First-principles data

crystal	symmetry	system	method	remark	Sb impurity formation energy, referenced to bulk Sb and bulk Ir [eV]
IrSi	Pnma	Sb_Ir	optB86b-vdW on r2SCAN geometries	not checked against measurements	2.83